Computed values

Ga4Pt2MgCa (Amm2) by r²SCAN => permittivity at 633 nm (ε1) -6.3, permittivity at 633 nm (ε2) 18
Y5Sb4Te (I4/mmm) by r2SCAN+rVV10 => permittivity at 633 nm (ε1) 9.3, permittivity at 633 nm (ε2) 11
Ga2Pd2Mg2La (R-3m) by r²SCAN => permittivity at 633 nm (ε1) -5.1, permittivity at 633 nm (ε2) 8.0
Mg3In5 (I4/mmm) by r²SCAN => permittivity at 633 nm (ε1) -35, permittivity at 633 nm (ε2) 22
GaZn3Ni4 (Pmma) by r²SCAN => permittivity at 633 nm (ε1) -6.7, permittivity at 633 nm (ε2) 13
GaHf4C2P (P-6m2) by r²SCAN => permittivity at 633 nm (ε1) 2.1, permittivity at 633 nm (ε2) 14
Sn4Pd6Y (P-6m2) by r²SCAN => permittivity at 633 nm (ε1) 1.9, permittivity at 633 nm (ε2) 18
As3Se2 (R-3m) by r2SCAN+rVV10 => permittivity at 633 nm (ε1) 17, permittivity at 633 nm (ε2) 9.8